According to HSE06 on r²SCAN+rVV10 geometries, polar orthorhombic (Pca21) Hf0.5Zr0.5O2 with Gd on 12.5% of the cation sites and Ta on 12.5% of the cation sites (stress-free, one quasi-random Hf12Zr12Gd4Ta4O64 cell, lowest unconstrained path found for polarization reversal in 32 formula units) (remark: not checked against measurements; the saddle is unconfirmed; may be too low) has a polarization reversal barrier of 12.7 meV per formula unit.
At the r²SCAN level, Pca2₁ ZrO₂ with 3.12% Ce on the cation sites (zero external stress, single Zr₃₁CeO₆₄ SQS cell, concerted ferroelectric switching by O migration across the cation layers via Pbcm) (remark: not checked against measurements) shows a polarization reversal barrier of 141.8 meV per formula unit, a relative energy of the reversed state (initial state = 0, dopants not redistributed) of -0.1 meV per formula unit and a switched charge density along c divided by two (Ps) of 68.7 μC/cm².